| Formula | Space group | Case | Theory | Frequency below which phonons contribute 50% of κ_L [1/cm] | Frequency below which phonons contribute 90% of κ_L [1/cm] |
|---|---|---|---|---|---|
| ZnLi2GeO4 | Pmn2_1 | T = 300 K | r2SCAN | 69 | 165 |